hexagonal Laves phase MgIr₂, (0001) surface, Mg-terminated, with 3 Ir beneath by r2SCAN meta-GGA -> work function 3.34 eV
GaAl7N8 (space group Cm), N vacancy, site 4b at 0.15 0.25 0.17, in the growth that favours it most by r2SCAN with HSE06 band edges -> formation energy with Fermi level at valence band top (charge +3) -1.09 eV, formation energy with Fermi level at valence band top (charge +2) -0.34 eV, formation energy with Fermi level at valence band top (charge +1) 0.51 eV, formation energy with Fermi level at valence band top (charge 0) 4.51 eV, formation energy with Fermi level at valence band top (charge -1) 9.10 eV, formation energy with Fermi level at valence band top (charge -2) 14.25 eV
rhombohedral lithium antimony hexafluoride (LiSbF₆) (space group R3̄), F vacancy defect by r2SCAN with HSE06 band edges -> unpaired electrons (charge +1) 0.00, unpaired electrons (charge 0) 1, unpaired electrons (charge -1) 0.00
monoclinic cadmium tetraphosphide (CdP₄) (space group P2₁/c), C substituting for P, site 4e, (x, y, z) = (0.4, 0.6, 0.1), μ limit with the lowest defect E_form by r2SCAN with HSE06 band edges -> formation energy with Fermi level in mid gap 1.61 eV
rhombohedral Y₂CS (space group R3̄m), (011̄2) surface, Y-terminated, with CS beneath by r2SCAN meta-GGA (remark: The ionisation energy lies outside the usual range, so it may be wrong) -> tensile surface stress averaged over directions 0.5 N/m
triclinic C₈H₁₄ClGaN₆S₂ (space group P1̄), Cl vacancy defect by r2SCAN+rVV10 with HSE06 band edges -> transition level above valence band (+1/0) 1.23 eV, transition level below conduction band (+1/0) 1.04 eV
cubic ordered GaSb₀.₂₅As₀.₇₅ (space group P4̄3m), interstitial As, under the most favorable growth conditions for the defect by r2SCAN+rVV10 with HSE06 band edges -> formation energy with Fermi level in mid gap 3.38 eV
stannite Cu₂HgSiTe₄, Sm substituting for Hg, under the most favorable growth conditions for the defect by r2SCAN+rVV10 with HSE06 band edges -> formation energy with Fermi level at valence band top (charge +1) 1.31 eV, formation energy with Fermi level at valence band top (charge 0) 2.15 eV